We ran r2SCAN meta-GGA on NiAs/InAlAs2(110) and found that its interfacial energy is 0.89 J/m^2. We ran r2SCAN meta-GGA on MoIr/GaSb(110) and found that its interfacial energy is 1.03 J/m^2. When MoSi2/diamond(110) is calculated with r2SCAN meta-GGA, the interfacial energy is 5.03 J/m^2. We ran r2SCAN meta-GGA on Ti3Au on Si(110) and found that its interfacial energy is 0.27 J/m^2. When Er3Si5/Si(001), with segregated Mg is calculated with r2SCAN meta-GGA, the interfacial energy is 0.91 J/m^2. We ran r2SCAN meta-GGA on Ti2AlN on InAlP2(001) and found that its interfacial energy is 0.01 J/m^2. We ran r2SCAN meta-GGA on Lu3Si5 on ZnS(110) and found that its interfacial energy is -0.41 J/m^2. When GdSi on Ga2AsP(001) is calculated with r2SCAN meta-GGA, the interfacial energy is -0.58 J/m^2.